Calculations on RaCd2P2 (P-3m1, no. 164) with DFT (PBEsol) yield a C13 of 32.86 GPa, a C33 of 104.2 GPa, a C44 of 29.60 GPa, a Poisson's ratio (Voigt–Reuss–Hill average) of 0.255, a polycrystalline longitudinal sound velocity of 3.894 km/s and a speed of sound (shear waves, polycrystal) of 2.232 km/s.
With r2SCAN meta-GGA, we obtain for a neutral Ge vacancy (site 1 of 3) in Y2CuNi3Ge4 (P-4m2) (30-atom cell) a mean outward displacement of first-shell atoms from the defect site of -0.097 Å and a maximum host-atom displacement of 0.097 Å.
Calculations on Sc substituting for Cu in Ba2CuO3 (Immm) (1 in 5) with r2SCAN-L (remark: doubtful: it includes the strain energy of another functional's geometry) yield a ΔE_sub of -4.31 eV.
Calculations on neutral V(Ga) (next to 4 P) in In4Ga2P5As (Pm, no. 6) (24-atom cell) with PBEsol+SOC (remark: doubtful: the moment doesn't fit the electron count, so bands are partly filled on this k-mesh) yield a total spin magnetic moment of the cell of 1.279 Bohr magnetons, a maximum site-projected spin moment of 0.209 Bohr magnetons and a maximum absolute site-resolved orbital moment m_orb of 0.001 Bohr magnetons.
Calculations on Br(O) in rhombohedral BaTiO3 (R3m, no. 160) (1 in 21) with r2SCAN+rVV10 (remark: doubtful: the cell isn't fully relaxed) yield a ΔE_sub of 4.99 eV.
With BEEF-vdW, we obtain for Si substituting for Sn in AuSnSb2 (I-42d) (1 in 8) a DOS within ~0.4 eV of EF of 0.444 states/eV per atom.
With optB88-vdW, we obtain for the (001) surface of SrAg2GeS4 (I222) (3.8 Å film) an electron affinity χ of 4.04 eV.
With r2SCAN+D3(BJ), we obtain for neutral Te(i) in K2SnTeO6 (R3, no. 146) (30-atom cell, from the pure elements) an E_f of 4.19 eV.
Calculations on the (110) surface of TiIrZnGa (F-43m) (10.8 Å film) with HSE06 hybrid DFT yield a work function Φ of 4.56 eV.
With DFT (PBEsol), we obtain for Pb(Ga) (3-fold site) in Ba2Sr3InGa5 (P-6m2, no. 187) (1 in 20) a ΔE_sub of 0.10 eV.
With HSE06 hybrid DFT, we obtain for Sb(Se) in MgBeSe2 (I-42d, no. 122) (1 in 16) a calculated maximum gap around the Fermi energy of 1.472 eV, a calculated gap between the highest occupied and lowest unoccupied levels of 0.777 eV, a total spin magnetic moment of the cell of 1 Bohr magnetons and a maximum site-projected spin moment of 0.467 Bohr magnetons.
Calculations on MgCd3Te2Se2 (Cmm2, no. 35) with DFT-LDA yield a formation energy of -0.58 eV atom⁻¹.
With PBEsol+DMFT, we obtain for WTi5C4Si2 (P3m1, no. 156) a maximum long-time d-shell magnetic moment in the paramagnetic phase of 0.071 Bohr magnetons and a largest instantaneous d-shell magnetic moment of 1.550 Bohr magnetons.
Calculations on RbLiH2Br4 (I222, no. 23) with HSE06 hybrid DFT yield a formation energy of -1.06 eV atom⁻¹.
With DFT (PBEsol), we obtain for the (001) Pt5NiCu6 surface (Immm, no. 71) (11.4 Å film) a magnetization M of 0.06 μB/atom.
With r2SCAN meta-GGA, we obtain for the (100) Ti2Te surface (C2/m, no. 12) (14.1 Å film) a γ_surf of 0.77 J m⁻².
Calculations on Sn(Al) in HfRuCoAl (F-43m, no. 216) (1 in 8) with DFT (PBEsol) yield a DOS within ~0.4 eV of EF of 0.375 states/eV per atom.
Calculations on Pt(Rh) in CrRh3 (Pm-3m, no. 221) (8.33% Pt) with r2SCAN meta-GGA yield a DOS within ~0.4 eV of EF of 1.008 states/eV per atom, a degree of spin polarisation around EF of 25.29 %, a total spin magnetic moment of the cell of 7.437 Bohr magnetons and a maximum site-projected spin moment of 2.836 Bohr magnetons.
With r2SCAN+rVV10, we obtain for P(Se) (site 1 of 5) in Nb2Mo2S3Se5 (Cm, no. 8) (1 in 15) a DOS within ~0.4 eV of EF of 0.407 states/eV per atom.
Calculations on Cd substituting for Al (site 1 of 2) in In3AlAs4 (Pm) (1 in 4) with DFT-LDA (remark: doubtful: it includes the strain energy of another functional's geometry) yield a ΔE_sub of 1.22 eV.
With HSEsol, we obtain for neutral Cd(Zn) (site 1 of 2) in CdHg3Zn2S6 (Cm, no. 8) (36-atom cell) a calculated maximum gap around the Fermi energy of 1.242 eV and a calculated gap between the highest occupied and lowest unoccupied levels of 1.242 eV.
With r2SCAN meta-GGA, we obtain for neutral V(Zn) (site 1 of 4) in YPd4Zn8 (C2/m, no. 12) (26-atom cell) a mean outward displacement of first-shell atoms from the defect site of -0.018 Å and a maximum host-atom displacement of 0.493 Å.
Calculations on neutral N(Ga) (site 1 of 3) in Ga3SiCN3 (Pm, no. 6) (32-atom cell) with LAK yield a total spin magnetic moment of the cell of 2 Bohr magnetons and a maximum site-projected spin moment of 0.852 Bohr magnetons.
Calculations on P(N) (next to 2 Al and 4 Y) in Y3Sc2AlN6 (Cm, no. 8) (8.33% P) with HSEsol yield a calculated maximum gap around the Fermi energy of 1.091 eV and a calculated gap between the highest occupied and lowest unoccupied levels of 1.091 eV.
With HSE06 hybrid DFT, we obtain for Cl(S) (site 2 of 2) in Sc6Ge2PS3 (P-1, no. 2) (1 in 9) (remark: doubtful: it includes the strain energy of another functional's geometry) a ΔE_sub of 1.32 eV.
With r2SCAN meta-GGA, we obtain for Ba(K) (18-fold site) in K2PdO2 (Cmc2_1, no. 36) (1 in 12) a length of lattice vector a of 3.205 Å, a unit-cell parameter b of 10.70 Å, a c lattice constant of 9.738 Å, an average distance from the dopant site to its 2 nearest neighbors of 2.581 Å and a volume change per atom of 1.140 %.
With PET-OMat-S (machine-learned potential), we obtain for neutral V(Fe) (site 2 of 2) in Fe3RhSb8 (P2/m, no. 10) (24-atom cell, from the pure elements) an E_f of 0.98 eV.
With MACE-MPA-0 (machine-learned potential), we obtain for the (10-10) Co3Ni3Cu surface (P6_3/m, no. 176) (11.3 Å film) a γ_surf of 2.46 J m⁻².
Calculations on neutral F(i) in Cr3GaHfSe8 (R3m, no. 160) (26-atom cell) with r2SCAN+rVV10 (remark: doubtful: the moment doesn't fit the electron count, so bands are partly filled on this k-mesh) yield a total spin magnetic moment of the cell of 18.73 Bohr magnetons and a maximum site-projected spin moment of 3.049 Bohr magnetons.
With vdW-DF, we obtain for the (11-20) Ti4C2GeSn surface (P-6m2, no. 187) (6.2 Å film) (remark: doubtful: it includes the strain energy of another functional's geometry) a γ_surf of 2.11 J m⁻².
Calculations on the (10-10) RbTlI2 surface (R-3m, no. 166) (4.3 Å film) with DFT (PBEsol) yield a VBM depth below vacuum of 5.32 eV.
With DFT (PBEsol), we obtain for AgCu2Al (P4mm, no. 99) a DOS within ~0.4 eV of EF of 0.270 states/eV per atom.